Simulation summary

When Mg on Si's site next to N on C's site in 4H-SiC in P63mc (4H polytype, charge +1, spin 1, on the hexagonal site of C and the quasi-cubic site of Si, about Cs symmetry, nucleus: C with 3 Si at 1.85 to 1.87 Å and 1 Mg at 2.13 Å, with the most spin, mean of 2 alike) is calculated with r²SCAN on HSE06 geometries, the net spin within the atom's Voronoi cell is 0.400 electrons.
We ran DD-PBE0 on HSE06 geometries on Ti on Hf's site in HfO2 in Pca21 (charge -2, spin 1, about C1 symmetry, nucleus: Ti with 7 O at 2.15 to 2.40 Å, part of the defect and with the most spin) (remark: the electron may be partly the host's own) and found that its net spin within the atom's Voronoi cell is 1.641 electrons.